{"formula": "H5 Rb3 Zn1", "sg": "#140", "xc": "r2SCAN meta-GGA", "volume [Å³/atom]": 19.8}
{"formula": "(10-10)-oriented NiAs-type NbS surface", "xc": "DFT (PBE)", "workfunction [eV]": 4.18}
{"formula": "F6 Sn1 Zn1", "sg": "#148", "xc": "HSE06 hybrid DFT", "theoretical minimum direct band gap [eV]": 6.35, "theoretical density [g/cc]": 4.25}
{"formula": "SiC at strain ε = +0.6% (P content 1×10¹³ cm⁻³)", "xc": "VASP (PBEsol)", "remark": "the next with an even envelope", "energy difference between the ground state and the next level [meV]": 32.2}